Al3 Ga1 O6 [R-3], ordered R-3 structure with 29% unlike-atom pairs; PET-MAD-S 1.6 (machine-learned potential); volume: 8.8 Å³ per atom
Ba2 O6 Ti1 Zr1 [Fm-3m]; GW (G0W0@PBE); computed lowest direct bandgap: 3.919 eV
Cu2 Ni1 Pd1 Sn4 [P-3m1]; vdW-DF-C09; volume: 18.6 Å³ per atom
aluminum chloride (AlCl3) [C2/m], under an applied pressure of 1 GPa; PBE+D3(BJ); total (electronic + ionic) dielectric constant: 5.7